Compound & System & Method & Remark & Initial-state Bader charge of Al (no core hole) [e] & QTAIM charge of Al in the presence of the core hole, including the hole's charge [e] \\
\hline
hydroxyl-terminated α-Al₂O₃(0001) at a bridging OH coverage of 15.3 nm⁻² & surface Al atom (bonded to 5 O; 1.3 Å below the adsorbate-free surface's top heavy atom) beside the adsorbed product of the step OH* + CF3COOH → O2CCF3* + H2O, 0.73 nm⁻² coverage & r²SCAN on r²SCAN+rVV10 geometries & the product may have lower forms & 2.51 & 2.96 \\
pristine AlN(10-10) & surface Al atom (bonded to 3 N, and to F of the adsorbate; 0.1 Å above the adsorbate-free surface's top heavy atom; Al-N 1.84 to 1.91 Å, Al-adsorbate F 1.71 Å; one of 2 alike) beside reacted WF6 (split into F4W (on Al and N) and 2 × F (on Al)), 1.08 nm⁻² coverage & r²SCAN on r²SCAN+rVV10 geometries & other products may be lower & 2.44 & 2.79 \\